Computed values

[PET-MAD-S 1.6 (machine-learned potential)] PbCdSeTe (R3m): mean atomic volume = 29 Å^3/atom
[r²SCAN] tetragonal strontium ruthenium cobalt oxide (Sr3RuCoO7) (No. 107): calculated Eg sampled on the k-grid (possibly larger than the full-zone gap, set to 0 when less than 0.1 eV) = 0.00 eV
[GGA-PBE] Ni6AlSn6 (P6/mmm): unit cell dimension a = 5.375 Å, cell parameter along the c axis = 8.672 Å
[GGA-PBE] orthorhombic yttrium scandium aluminum nitride (YScAlN3) (No. 44) (remark: doubtful): electron effective mass m* = 0.30 mₑ
[r²SCAN] trigonal ordered Mg0.5Zn0.5O (No. 164): unit cell dimension a = 2.996 Å, cell parameter along the c axis = 14.68 Å, mass per unit volume = 5.312 g/cc, ⟨dNN⟩ = 2.113 Å, d_min(Mg–first shell) = 2.097 Å, longest Mg–neighbour distance in the first coordination sphere = 2.112 Å
[LDA] tetragonal Ag-Cu-In compound AgCu2In (No. 123): electronic DOS in a window of about ±0.2 eV centered on the Fermi energy = 0.265 states/eV per atom
[r2SCAN+rVV10] tetragonal zinc tin oxide (ZnSnO2) (No. 99), lattice parameters set to CdSnO2 values: electron effective mass m* = 0.34 mₑ
[PBE+D3(BJ)] Bi3Te2Se (P3m1), -3% uniaxial strain along [1-100]: E_strain = 4.752 meV/atom, longitudinal stress in uniaxial tension (+) or compression (−) = -1.530 GPa